Ga5P3As2 (space group C2) (-3% biaxial strain in the (010) plane) was studied in CHGNet 0.3.0 (machine-learned potential), where its volume per atom equals 21.5 A^3/atom.
Ruddlesden-Popper dibarium stannate (space group I4/mmm) (uniaxially strained by +2% along [110]) was studied in GGA-PBEsol, where its median energy of optical excitations equals 8.026 eV, its strain energy equals 2.751 meV/atom and its longitudinal stress in uniaxial tension (+) or compression (−) equals 2.857 GPa.
ClGaN (space group C2/m) was studied in r2SCAN+rVV10 (remark: doubtful), where its E_form equals -0.50 eV atom⁻¹.
carbon dioxide-III was studied in DFT-LDA (remark: doubtful: it includes the strain energy of another functional's geometry), where its E_form equals -1.41 eV atom⁻¹.
Ta3W2Nb3 intermetallic (space group Imm2) (at a pressure of 4 GPa) was studied in GGA-PBEsol, where its volume per atom equals 16.7 A^3/atom.
LaAgIn5 intermetallic (space group P4/mmm) ((001) in-plane biaxial strain of -2.25%) was studied in HSE, where its strain energy equals 6.701 meV/atom and its ⟨σ_∥⟩ (tension positive) equals -2.045 GPa.
Within HSE06+D3(BJ), the zirconium platinum sulfide Zr2PtS6 (space group C2/m) (at a pressure of 6 GPa) is found to have a calculated lowest direct band-gap energy E_dir of 1.120 eV and a hole conductivity effective mass (directional harmonic mean) of 0.370 m0.
carbon ditelluride (space group Pbcn) was studied in rev-vdW-DF2, where its volume per atom equals 33.5 A^3/atom.